DFT results

BaRh$_{2}$In (11$\bar{2}$0) (R$\bar{3}$m), 9.2 Å thick film
functional: HSE06
computed energy band gap: 0.0 eV